Calculated properties

AlGaN2 (P3m1, no. 156), -1% strain applied along the [1-100] axis; PBEsol+D3; conduction-band effective mass: 0.23 m₀
BaCd2P2 (P-3m1, no. 164), (11-20) in-plane biaxial strain of +1%, no out-of-plane cell relaxation; DFT-PBE (remark: doubtful); conduction-band effective mass: 0.09 m₀
MgO2Zn (R3m, no. 160), (10-10) biaxial strain, ε = -1.5%; DFT (r2SCAN); conduction-band effective mass: 0.28 m₀
Ge3Si7 (Cm, no. 8), (100) biaxial strain, ε = -1%; DFT-PBE; conduction-band effective mass: 0.27 m₀
Cs4Se4Ti (P-43m, no. 215); DFT-PBE; conduction-band effective mass: 1.76 m₀
AsMnNa (P4/nmm, no. 129); TASK; conduction-band effective mass: 1.61 m₀
Br4CuGa (C2/m, no. 12); DFT (LDA); conduction-band effective mass: 0.89 m₀
AsGa7P6 (Imm2, no. 44); DFT (LDA); conduction-band effective mass: 0.08 m₀
Al4As3InP2 (R3m, no. 160), +2% strain applied along the [0001] axis; PBE+D3(BJ); conduction-band effective mass: 0.36 m₀
Na3PO4 (trisodium phosphate) (I-42m, no. 121); DFT (r2SCAN); conduction-band effective mass: 0.51 m₀
CuGaCl4 (Cmmm), at 6 GPa; DFT-PBEsol (remark: doubtful); conduction-band effective mass: 0.33 m₀
alpha-tungsten trioxide (P4/nmm, no. 129), +3% [001]/[110] shear strain; GLLB-SC (remark: doubtful); conduction-band effective mass: 0.37 m₀ [experimental value: unstrained WO3 (P21/c): electron mass 0.9 m_e (298 K, approximate value)]
MgAl2H8, sheet, +1% biaxial strain in its plane; DFT-PBEsol; conduction-band effective mass: 0.39 m₀
O6SnSr2Ti (I4/m, no. 87), (100) biaxial strain, ε = -3%; optB88-vdW (remark: doubtful); conduction-band effective mass: 0.62 m₀
AlInN3Sc (C2/c, no. 15); DFT-PBE; conduction-band effective mass: 0.23 m₀
WMoSe2Te2 (P3m1), -1% biaxial strain in the (0001) plane; rev-vdW-DF2; conduction-band effective mass: 0.51 m₀